Calculated properties

LDA gives a neutral vacancy on the phosphorus sublattice (VP) in ordered AlP0.5As0.5 in P3m1 (supercell of 36 atoms) (remark: doubtful) a M_tot per cell of 0.212 μB and a largest on-site spin moment of 0.047 μB. WC predicts that fluorine substituting for oxygen (FO) in HfO2 in P42/nmc (dopant: F, 25%) (remark: doubtful) has a M_tot per cell of 0.000 μB and a largest on-site spin moment of 0.000 μB. LDA+U predicts that Bi substituting for Ni in perovskite KNiF3 in Pm-3m (1 in 6) has a M_tot per cell of 1.085 μB and a largest on-site spin moment of 1.721 μB. PBE+D3 gives germanium substituting for nitrogen (GeN) in willemite-II N4Si3 (substitution level 1/16) a M_tot per cell of 1 μB and a largest on-site spin moment of 0.288 μB. PBE+D3 gives the neutral hydrogen interstitial (H_i) in trigonal Se in P3221 (supercell of 27 atoms) (remark: doubtful) a M_tot per cell of 0.333 μB and a largest on-site spin moment of 0.161 μB. HSE03 gives a neutral vacancy on the palladium sublattice (VPd) in Cu2O4Pd in C2/c (supercell of 28 atoms) (remark: doubtful) a M_tot per cell of 2 μB. PBE gives bismuth substituting for titanium (BiTi) in ordered Hf0.5Ti0.5O2 in P21212 (substitution level 1/4) (remark: doubtful) a M_tot per cell of 0.161 μB and a largest on-site spin moment of 0.028 μB. r²SCAN predicts that tin substituting for aluminum (SnAl) in AgAlTe2 in I-42d (dopant: Sn, 10%) has a M_tot per cell of 1 μB and a largest on-site spin moment of 0.123 μB.